H2 adsorbed on bare wurtzite ZnO(10-10), coverage 0.75 per nm², intact | r2SCAN+rVV10 | shortest interfacial H-Zn bond, adsorbate H to substrate Zn 2.16 Å | largest Δr(H–H) upon adsorption 0.019 Å
L12 Cu3Pt, cell and coordinates from the r²SCAN meta-GGA | r²SCAN | ρ₀ × λ, isotropic constant electron mean free path 8.81 ×10⁻¹⁶ Ω m²
bare Cu(111), reaction RuO4 → RuO3* + O* at a full inhibitor layer of 2,2,6,6-tetramethyl-3,5-heptanedione (enol) (bound by Hthd → C11H19O2* + ½ H2; 1.3 per nm²), less one molecule per cell,, 1.48 nm² cell | rev-vdW-DF2//r2SCAN+rVV10 (remark: not checked against measurements; the inhibitors move aside, over an unknown barrier) | transition-state energy relative to the separated reactants -2.02 eV | energy barrier with respect to the adsorbed state 0.88 eV | change in transition-state energy on inhibition, inhibited minus uninhibited, most favourable site on each surface -0.23 eV | energy of the adsorbed products relative to the separated reactants -2.30 eV
heavily doped Si (Fd-3m) with Te substituting for 0.781% of the host atoms (3.9×10²⁰ cm⁻³), neutral dopants arranged periodically, cell fixed to the undoped r2SCAN cell | r²SCAN | mean stress-free linear lattice strain 0.129 % | Δa/a per unit doping concentration 3.33 Å^3
reaction Ru(Me-amd)2(CO)2* → Ru(Me-amd)2(CO)* + CO* on Ru(10-15), Me-amd: N,N'-dimethylacetamidinate | optB88-vdW//rev-vdW-DF2 (remark: the same calculation in rev-vdW-DF2 missed its lab check; DFT didn't follow the whole path) | energy barrier for the surface reaction from the adsorbed initial state 0.48 eV | Ea,app (from the gas-phase reactant) -5.06 eV
clean Si(111)-2×2 with adatoms, band of the twist of SiH2 bonded to two Si (mixed with the rock of SiH3 bonded to Si; one mode per cell) at the reacting site after the step Si2H6(g) → Si2H5* + H* (at an adatom and the nearest rest atom (bare Si and bare Si)), 1.5 nm² surface cell | r2SCAN+rVV10 (remark: the product may have lower forms) | ν̃_harm 672 cm⁻¹ | harmonic frequency of the deuterated isotopologue (D replacing H) 493 cm⁻¹
SiH2I2* → SiH2I* + I* on O-precovered, Si-terminated tetragonal MoSi2(112) (12.1 O/nm²), supercell area of 1.24 nm² | optB88-vdW//rev-vdW-DF2 (remark: the same calculation in rev-vdW-DF2 missed its lab check on clean surfaces' barriers; the surface itself rearranges; the layer has a lower arrangement that the search missed; the barrier may be too high, as the path starts above the reactants' lowest state; the layer rearranges into a higher form than its reference, and a lower one may exist; may include a further rebuilding of the surface) | energy barrier for the surface reaction from the adsorbed initial state 4.03 eV | reverse Ea relative to isolated adsorbed products 4.36 eV
amorphous In-Ga-Zn oxide (In:Ga:Zn = 4:2:3), O atom (bonded to 2 In, 1 Ga and 1 Zn; 3.08 Å from the defect) at an O vacancy (charge 0; the missing O was bonded to 1 In, 1 Ga and 2 Zn; nearest metals Ga at 1.7 Å, Zn at 1.9 Å, Zn at 2.0 Å, In at 2.9 Å and Ga at 3.2 Å) | HSE06 on r2SCAN geometries (remark: such values missed their lab check; a learned potential made the glass; the sign means little, as η is near 1) | ¹⁷O NMR quadrupolar coupling parameter C_Q -2.73 MHz
near-surface N out-diffusion in Pt(111), 4.2 N/nm² adlayer (2 per cell), initial state: weakest-bound atom at its most stable site up to 2.15 Å deep, final state: at its most stable surface site, others adsorbed throughout | rev-vdW-DF2 (remark: not checked against measurements) | overall classical barrier height (ZPE excluded) 0.24 eV | change in the energy barrier on including zero-point energy -0.02 eV | attempt frequency at 300 °C 7.9e+12 s⁻¹
clean Mo(110) surface, reaction [C5H7O2]* + Mo(C6H6)2 → [C5H7O2]Mo(C6H6)* + C6H6 at a full inhibitor layer of acetylacetone (enol) (bound by Hacac → C5H7O2* + ½ H2; 3.3 per nm²), 1.54 nm² periodic slab, gas held at 10 Pa | transition-state theory on optB88-vdW//r2SCAN+rVV10 (remark: not checked against measurements; a structure isn't fully relaxed; from a constrained structure, not a true saddle; the separated products may be too high; the true top may be higher; with estimated vibrations) | log10 of the net rate per site in s⁻¹ at 150 °C, ignoring competing reactions -17.3 | log10 of the net rate per site in s⁻¹ at 250 °C, ignoring competing reactions -13.4 | log10 of the net rate per site in s⁻¹ at 350 °C, ignoring competing reactions -10.8
gaseous HfCl3(OCH2CF3)⁺, doublet, rearranged, cation of: trichloro(2,2,2-trifluoroethoxo)hafnium | ωB97X-D3(BJ) | q_Hirshfeld(Hf) 0.79 e | lowest Hirshfeld (stockholder) charge at any one chlorine centre -0.09 e | highest Hirshfeld charge on any Cl atom 0.08 e | Hirshfeld Nα − Nβ for the Hf atom 0.00 | least positive Hirshfeld spin population of any chlorine atom 0.00 | maximum Hirshfeld net spin (α − β) at any one chlorine centre 0.51
the gas-phase reaction CuCp(NH3) → CuCp + NH3 | a collision-limit estimate on r2SCAN-D4//PBE0-D3(BJ) (remark: not checked against measurements) | common logarithm of an upper bound on the high-pressure-limit rate constant in s⁻¹ at 200 °C -2.3 | common logarithm of an upper bound on the high-pressure-limit rate constant in s⁻¹ at 300 °C 0.8 | common logarithm of an upper bound on the high-pressure-limit rate constant in s⁻¹ at 400 °C 3.1
a-InGaZnO (In:Ga:Zn = 2:3:1), Ga atom (bonded to 4 O; 3.52 Å from the defect) at an O vacancy holding two H (charge +2; as one H on metal and a hydroxyl; the missing O was bonded to 1 In and 2 Ga; nearest metals Ga at 2.0 Å, In at 2.0 Å, Ga at 2.5 Å, Zn at 3.5 Å and Ga at 3.5 Å) | LAK on r2SCAN geometries (remark: such values missed their lab check; a learned potential made the glass) | NQCC C_Q for Ga-71 9.8 MHz
monoclinic hafnia, interstitial tantalum atom (Ta_i), spin magnetic moments of 1 and 0 μB in charge states -2 and -3, respectively | r²SCAN (remark: one charge is never the lowest (negative U); one charge would lose its carrier to a band; this method missed its lab check) | (2-/3-) level relative to the valence band maximum 4.74 eV | (2-/3-) level's depth below the conduction band minimum -0.15 eV
a-SiO2 (4.1 OH/nm²), reaction SiMe3(NHSiMe3) → hmds* + H* (by N-H scission, opening one of the surface's Si-O bonds; SiMe3(NHSiMe3) = hexamethyldisilazane), surface cell area 1.45 nm² | r2SCAN+rVV10 (remark: one patch of a glass that a learned potential made; the slab has a lower form) | H–O separation at the saddle point for the bond that forms 1.34 Å | N–Si separation at the saddle point for the bond that forms 1.81 Å | N–H separation at the saddle point for the bond that breaks 1.15 Å | O–Si separation at the saddle point for the bond that breaks 2.37 Å | lower bound on the imaginary frequency along the reaction coordinate at the transition state 373 cm⁻¹
gaseous SiCl(SH), name: chloro(sulfanyl)silicon | ωB97M-V//ωB97X-D3(BJ) (remark: not checked against measurements) | vertical ionisation energy (VIE) 9.46 eV | IE_ad 9.10 eV | electron affinity at the fixed neutral geometry 0.52 eV | adiabatic electron affinity 0.86 eV | vertical detachment energy of the anion 1.39 eV
Ni at the coincidence interface of Rh(111) with Al-terminated α-Al2O3(0001), substituting on the most compressed Rh site, one solute atom per 0.75 nm², matched at 3:1 surface cells, rotated by 30°, Al2O3 strained by -2.2% and -2.2% | r²SCAN (remark: not checked against measurements; an idealized interface, with no sites tried inside the Al2O3; the cell's two interfaces act on each other across the thin layer; the host has moments that may be an artifact) | segregation energy relative to a substitutional site in bulk Rh (negative = favorable segregation) -0.26 eV
Al2La [Fd-3m, #227], interstitial aluminum (Al_i), most stable open-site configuration found, dumbbells excluded | PBEsol + dilute-defect thermodynamics with r2SCAN vibrations (remark: not checked against measurements) | lg cd at thermal equilibrium, 400 °C, stoichiometric material, cd per lattice site -23.3 | log10 ceq (per lattice site) at 400 °C, Al-rich by 0.2 at.% -20.5 | log10 ceq (per lattice site) at 400 °C, La-rich by 0.2 at.% -26.7
non-crystalline In-Ga oxide of metal composition In:Ga = 1:1, O atom (bonded to 1 In and 2 Ga; 2.90 Å from the defect) at an O vacancy (charge +2; the missing O was bonded to 2 In and 1 Ga; nearest metals In at 2.1 Å, Ga at 2.5 Å, In at 2.6 Å, In at 3.2 Å and In at 3.3 Å) | LAK on r2SCAN geometries (remark: such values missed their lab check; a learned potential made the glass; includes a lasting rearrangement of the glass) | ¹⁷O NMR quadrupolar coupling parameter C_Q 5.07 MHz
tetragonal (P42/nmc) HfO2 with Pr on 12.5% of the cation sites and compensating vacancies on 3.12% of the O sites, stress-free, one quasi-random Hf28Pr4O62 cell | r2SCAN+rVV10 (remark: the tetragonal cell is distorted, and is tetragonal only on average) | effective number of nearest neighbors of Pr 7.6 | mean bond length around Pr 2.408 Å | effective number of nearest neighbors of Hf 6.7 | mean bond length around Hf 2.141 Å | effective number of nearest neighbors of O 3.4 | mean bond length around O 2.158 Å
a-InGaZnO (In:Ga:Zn = 4:1:1), In atom (bonded to 5 O at 2.07 to 2.27 Å), sample 1, generated by quenching, no defect introduced | LAK on r2SCAN geometries (remark: such values missed their lab check, which had only other elements; a learned potential made the glass) | ¹¹⁵In C_Q 226 MHz
a-InGaZnO (In:Ga:Zn = 10:1:1), O atom (neighbours Ga at 1.88 Å (which has 4 O), In at 2.06 Å (4 O), In at 2.07 Å (5 O)), undefected host, quenched structure no. 4, broadening width 1 eV, energies corrected to reproduce the experimental peak in ZnO | r2SCAN with half a core hole (remark: such values missed their lab check; a learned potential made the glass) | rising-edge energy at 0.25 Mb in the O K-edge absorption spectrum 531.73 eV | normalized first moment of the O K-edge XAS spectrum over 528–548 eV 538.55 eV | O K-edge NEXAFS peak position (1st of 3) 535.6 eV | O K-edge absorption peak energy (2nd of 3 peaks) 541.1 eV | photon energy at the 3rd of 3 O K-edge absorption maxima 545.7 eV
hydrogen-terminated Si(001)-2×1 surface, reaction SiCl4(g) + H* → SiCl3* + HCl(g) (exchange with a surface group; the two bonds swap partners) at a surface Ge atom next to Si, 2.36 nm² supercell | HSE06-D3(BJ)//r2SCAN+rVV10 (remark: not checked against measurements) | E_ads before reaction (negative = bound) -0.44 eV | reaction energy ΔE, separated reactants → separated products 0.03 eV
pseudomorphic gold on tungsten (110) | RPBE (remark: the same calculation in r2SCAN+rVV10 missed its lab check on wetting) | formation energy per atom of monolayer 1 relative to the unstrained bulk metal (negative = wetting) -0.61 eV | energy per atom to add ML 2, referenced to strain-free bulk metal -0.07 eV | energy per atom to add ML 3, referenced to strain-free bulk metal 0.04 eV | Δγ = (EML/sub − E_sub − N E_bulk)/A -1.35 J/m2 | binding energy per atom of the first monolayer relative to free atoms (positive = bound) 3.07 eV | energy per film atom to move the first monolayer from on top of the substrate to just below its top layer 1.70 eV
tungsten mononitride [Pm-3m, #221], Ti in solid solution, chemical-potential range limited by precipitation of the pure elements or by vacancies forming spontaneously, without other compounds as competing phases | RPBE on r2SCAN geometries (remark: not checked against measurements; this route is in doubt) | equilibrium Ea for interstitial diffusion from the ground-state site, W-rich 6.05 eV | equilibrium Ea for interstitial diffusion from the ground-state site, N-rich 6.05 eV
InGaZnO4 in a low-density amorphous state at 5.53 g/cm³, O atom (bonded to 1 In, 1 Ga and 2 Zn; 2.68 Å from the defect) at interstitial H (charge -1; as H on metal; nearest metals Zn at 1.6 Å, In at 2.0 Å, Zn at 3.2 Å, Zn at 3.3 Å and In at 3.7 Å) | r²SCAN (remark: not checked against measurements; a learned potential made the glass; usually not the lowest form at this charge; without the cell's charged background, about 0.2 eV higher per unit of positive charge; with the core hole its sign may differ) | initial-state O 1s core-level binding energy shift relative to the O average in the defect-free film 0.17 eV | change in the atom's initial-state O 1s binding energy on introducing the defect -0.22 eV
gas-phase reaction WCl5 + B(OH)(OSiH3)2 → W(OB(OSiH3)2)Cl4 + HCl, second reactant: a molecular model of boron's hydroxyl; surface modeled: silica | transition-state theory with Eckart tunneling on PBE0-D3(BJ)//ωB97X-D3(BJ) (remark: not checked against measurements; strong spin-orbit coupling is left out) | log10 k at 100 °C (high-pressure limit, k in cm³ molecule⁻¹ s⁻¹) -17.2 | log10 k at 200 °C (high-pressure limit, k in cm³ molecule⁻¹ s⁻¹) -16.9 | log10 k at 300 °C (high-pressure limit, k in cm³ molecule⁻¹ s⁻¹) -16.6 | log10 k at 400 °C (high-pressure limit, k in cm³ molecule⁻¹ s⁻¹) -16.4
hydrogen-terminated Ge(001)-2×1 surface, reaction PH3(g) + H* → PH2* + H2(g) (exchange with a surface group; the two bonds swap partners) at a surface Sn atom next to Ge, 2.56 nm² supercell | transition-state theory on ωB97M-V//r2SCAN+rVV10 (remark: not checked against measurements) | log10(rate/s⁻¹) per free site from the gas at 1 Torr, 300 °C -14.1 | log10(rate/s⁻¹) per free site from the gas at 1 Torr, 400 °C -11.5 | log10(rate/s⁻¹) per free site from the gas at 1 Torr, 500 °C -9.5 | common logarithm of the rate constant in s⁻¹ for the adsorbed reactant to cross the barrier at 300 °C -6.8 | common logarithm of the rate constant in s⁻¹ for the adsorbed reactant to cross the barrier at 400 °C -4.1
Au2In2Sr [Pnma, #62], after r2SCAN structural relaxation, unit cell with b < a < c | r2SCAN + Boltzmann transport with a constant mean free path (remark: this method missed its lab check; the bands' parts of the mean Hall coefficient nearly cancel, so unequal scattering could change even its sign) | ordinary low-field Hall coefficient RH for B ∥ a at 295 K (negative for electrons) 0.129 ×10⁻¹⁰ m³/C | low-field Hall coefficient R0 for H ∥ b at T = 295 K 1.69 ×10⁻¹⁰ m³/C | low-field ordinary RH (295 K, H ∥ c) 0.825 ×10⁻¹⁰ m³/C | direction-averaged ordinary low-field Hall coefficient RH at 295 K (negative for electrons) 0.881 ×10⁻¹⁰ m³/C
amorphous In-Ga-Zn oxide (In:Ga:Zn = 5:1:6), O atom (neighbours Zn at 2.00 Å (which has 5 O), In at 2.16 Å (6 O), In at 2.20 Å (6 O), In at 2.21 Å (6 O); 3.61 Å from the defect) at an O vacancy holding one H (charge -1; as H on metal; the missing O was bonded to 4 In; nearest metals In at 1.7 Å, In at 2.2 Å, In at 2.3 Å, In at 2.6 Å and In at 3.7 Å) | LAK on r2SCAN geometries (remark: such values missed their lab check; a learned potential made the glass; it may ionize in a larger cell; metals trap two of the electrons, and in HSE06 such forms are almost never as stable as charge +1) | ¹⁷O NMR quadrupolar coupling parameter C_Q 2.32 MHz | asymmetry parameter η of the electric field gradient tensor 0.03
clean W(110) surface, Ge atom (in GeH; bonded to H, and to 4 W of the surface) of reacted GeH4 (split into GeH (on W) and 3 × H (on W)), 0.88 nm⁻² coverage | r2SCAN ΔSCF on r2SCAN+rVV10 geometries (remark: its lab check passed, but had no case like this; a 3p hole stands in for the 3d one; other products may be lower) | EB(Ge 3d5/2) (EF = 0, calibrated to one experimental line) 28.47 eV
B2 ruthenium aluminide [Pm-3m, #221], aluminum-site germanium (GeAl) | GGA-PBEsol (remark: not checked against measurements) | relaxation volume 0.0 Å^3 | rate of change of formation energy with (001) in-plane biaxial tensile strain 0 meV/% | ∂E_form/∂ε for [100] uniaxial loading with free lateral relaxation, tensile strain positive 0 meV/%